Simulation summary

Formula; Space group; Case; Method; Remark; Result
diamond cubic elemental silicon; Fd-3m; antimony-aluminum pair (Sb_{Si}–Al_{Si}), charge 0, atom: Si with 3 Si at 2.34 Å and 1 Al at 2.40 Å, 2.4 Å from the defect; HSE06 ΔSCF on r2SCAN geometries; "such values missed their lab check; one k-point can split like atoms by about 0.3 eV; the frozen core may make Si's shifts 10 to 20% too large"; core-level Si 2p binding-energy shift (relative to the perfect crystal) -0.55 eV
the reaction SiH2Cl2* → SiHCl2* + H* on Si-terminated HfSi(210) (axes b < c < a); -; -; r2SCAN+rVV10//rev-vdW-DF2; not checked against measurements; reaction energy (each species adsorbed separately) -0.14 eV